First-principles data

According to r2SCAN+rVV10, Ba3CaLa8Se16 [P-4] has a volume of 27.8 Å³ per atom. At the r2SCAN+rVV10 level, AuCuTe [F-43m] shows a formation energy of 0.07 eV per atom. According to DFT-r2SCAN, ScSiS [P4/nmm] has a theoretical band gap of 0.00 eV. At the DFT-PBEsol level, B2 ScCd [Pm-3m] shows a rise of pressure for each kelvin at fixed volume and 300 K by PBEsol of 2.81 MPa/K and an absolute value of the change of pressure for each kelvin at fixed volume and 300 K by PBEsol of 2.81 MPa/K. According to DFT-r2SCAN, AlLuCO [P3m1] has a density of 7.51 g/cm³, an energy above competing phases of 17 meV/atom and a cohesive energy of 6.46 eV/atom. At the r2SCAN+rVV10 level, TlNbOF4 [Ama2] shows a volume of 15.7 Å³ per atom. At the DFT-r2SCAN level, HgGaSe [P3m1] shows a density of 6.83 g/cm³ and a cohesive energy of 2.37 eV/atom. At the DFT-r2SCAN level, Zn<sub>8</sub>MoMg [P-3m1] shows a volume of 14.6 Å³ per atom. At the DFT-HSE06 level, Al<sub>3</sub>BS<sub>6</sub> [P1] shows a net magnetic moment of 0.00 μB per atom. According to a switching path (energies and Berry phases in r2SCAN+rVV10), Bi<sub>3</sub>Mg<sub>4</sub>Na<sub>4</sub>Sb [Pmc2<sub>1</sub>] has an ideal switching field of 15.7 MV/cm. At the DFT-r2SCAN level, NaRbI<sub>2</sub> [R-3m] shows an electronic permittivity by r2SCAN of 2.96. At the DFT-r2SCAN level, RaLiCl<sub>3</sub> [R-3c] (anion: Cl) shows an energy of hydrolysis to HCl of 0.70 eV per H₂O.